Simulation summary

1. bare Cu(111) surface, one impact of a neutral 25 eV Cl atom, incident along the normal, on a line that passes 0.71 Å from Cu at the top and 1.90 Å from Cu at the top, slab at 0 K, at the moment of the greatest force on the projectile: PBEsol on r2SCAN geometries (remark: not checked against measurements; one trajectory, not a mean) potential energy V (zero for the slab at rest with the projectile far away) 10.21 eV
2. (0001) surface of graphite, one impact of a neutral 14 eV Ar atom, θ<sub>i</sub> = 45° from the normal, impact parameters b<sub>1</sub> = 1.26 Å and b<sub>2</sub> = 0.43 Å (both top-layer C), T<sub>s</sub> = 0 K, at F<sub>max</sub> on the projectile: PBEsol on r2SCAN geometries (remark: not checked against measurements; one trajectory, not a mean) potential energy V (zero for the slab at rest with the projectile far away) 4.04 eV
3. bare Pt(111), one impact of a neutral 6.8 eV Xe atom, incident at 45° from the normal, on a line that passes 1.31 Å from Pt at the top and 1.61 Å from Pt at the top, slab at 0 K, at the moment of the greatest force on the projectile: DFT (r2SCAN) (remark: not checked against measurements; one trajectory, not a mean) potential energy V (zero for the slab at rest with the projectile far away) 2.62 eV
4. bare W(100), one impact of a neutral 8 eV He atom, incident along the normal, on a line that passes 1.86 Å from W at the top and 1.99 Å from W at the top, slab at 0 K, at the moment of the greatest force on the projectile: r2SCAN+rVV10 on r2SCAN geometries (remark: not checked against measurements; one trajectory, not a mean) potential energy V (zero for the slab at rest with the projectile far away) 6.46 eV
5. Si(100)-(2×1), with one Cl on each dimer atom, one impact of a neutral 5 eV Cl atom, incident along the normal, aimed at a point 0.1 Å from the highest Si atom, on a line that passes 0.75 Å from Cl 1.9 Å above the top and 0.10 Å from Si at the top, slab at 0 K, at the moment of the greatest force on the projectile: PBEsol on r2SCAN geometries (remark: not checked against measurements; one trajectory, not a mean) potential energy V (zero for the slab at rest with the projectile far away) 1.65 eV
6. fluorinated monoclinic HfO2(-111), with 18.3 F per nm², one impact of a neutral 25 eV H atom, incident along the normal, on a line that passes 1.14 Å from F 1.0 Å above the top and 1.30 Å from Hf 0.5 Å below the top, slab at 0 K, at the moment of the greatest force on the projectile: RPBE on r2SCAN geometries (remark: not checked against measurements; one trajectory, not a mean) potential energy V (zero for the slab at rest with the projectile far away) 14.80 eV